First-principles data

Q: What does PBEsol give for Pd5Sn (space group C2/m) (remark: without LO-TO splitting)?
A: The highest phonon wavenumber at q = 0 (without LO–TO splitting) is 215 1/cm.

Q: What does PBEsol give for Sb2B3P4As (space group R3m) (on the lattice of Al2B3P4As)?
A: The electronic density of states near the Fermi level (within about 0.2 eV) is 0.210 states/eV per atom.

Q: What does PBEsol+DMFT give for Mn2FeGe3 (space group Cmmm)?
A: The highest long-lived on-site d-electron moment in the paramagnetic (PM) phase is 1.946 μ_B and the highest instantaneous on-site magnetic moment of the d electrons is 2.595 μ_B.

Task: estimate the r²SCAN result for Hf2CrIn (space group P4/mmm) (uniaxial strain ε = +2.4% along [100]).
Answer: mean atomic volume 19.1 Å3/atom

Q: What does r²SCAN give for KCuO (space group I4/mmm) (+1.5% biaxial strain parallel to (001))?
A: The strain energy E_s is 2.161 meV per atom and the half-trace of the in-plane stress tensor (compression negative) is 1.146 GPa.

Task: estimate the WC result for RbLi2Bi (space group R-3m).
Answer: formation energy -0.53 eV/atom

Task: estimate the r²SCAN result for CaYIr2Al (space group C2).
Answer: mean atomic volume 20.2 Å3/atom

Q: What does r²SCAN+rVV10 give for MgSn3O4 (space group Amm2) (remark: without LO-TO splitting)?
A: The highest phonon wavenumber at q = 0 (without LO–TO splitting) is 582 1/cm.

Task: estimate the PBEsol result for La2Ni8PtSi (space group Immm).
Answer: mean atomic volume 14.2 Å3/atom

Task: estimate the PBEsol result for ordered Sn0.375Ge0.625 (space group P-4m2) (+1.5% biaxial strain parallel to (110)).
Answer: calculated VBM–CBM gap 0.00 eV

Q: What does rev-vdW-DF2 give for CaIr2Al3 (space group P4/mmm) (remark: without LO-TO splitting)?
A: The highest phonon wavenumber at q = 0 (without LO–TO splitting) is 402 1/cm.

Task: estimate the r²SCAN result for CaY2O4 (space group Fd-3m).
Answer: low-frequency dielectric constant 12.6

Q: What does HSE06 give for LaAg4Zn (space group Cmmm)?
A: The formation energy is -0.22 eV/atom.

Q: What does r²SCAN give for AgAl3As2Te2 (space group P-4m2)?
A: The formation energy is -0.50 eV/atom.

Q: What does r²SCAN give for GaAl3As3Sb (space group P3m1) (+1.2% biaxial strain parallel to (0001))?
A: The lowest zone-center optical phonon frequency (negative if imaginary) is 47.98 1/cm.

Task: estimate the HISS result for La4TeSe3At4 (space group Cm).
Answer: calculated VBM–CBM gap 3.01 eV

Task: estimate the PBEsol result for GaAl2PAs2 (space group Imm2).
Answer: mean atomic volume 21.9 Å3/atom

Q: What does ωB97X give for YScGaN3 (space group P3m1)?
A: The calculated lowest direct bandgap is 7.667 eV.

Task: estimate the HSE06 result for ZrMo3C4 (space group I4/mmm) (keeping the ZrTa3C4 lattice).
Answer: calculated VBM–CBM gap 0.00 eV

Q: What does r²SCAN give for MgCdZn4S6 (space group Pmm2) (remark: without LO-TO splitting)?
A: The highest phonon wavenumber at q = 0 (without LO–TO splitting) is 408 1/cm.

Q: What does HSE06 give for Ta2WB4 (space group Immm)?
A: The formation energy is -0.60 eV/atom.

Task: estimate the BLYP result for La2CoNiO6 (space group R-3) (remark: doubtful: it includes the strain energy of another functional's geometry).
Answer: formation energy -2.33 eV/atom

Q: What does PBEsol give for RuCo3 (space group R-3m) (remark: without LO-TO splitting)?
A: The highest phonon wavenumber at q = 0 (without LO–TO splitting) is 266 1/cm.

Q: What does PET-OMAD-S+D3(BJ) (machine-learned potential) give for Cd2Zn3STe4 (space group R3m)?
A: The isotropic shear modulus μ (Hill approximation) is 10.15 GPa, the E_Hill is 28.57 GPa, the C11 is 72.93 GPa, the C12 is 38.49 GPa, the C13 is 37.12 GPa and the C33 is 97.73 GPa.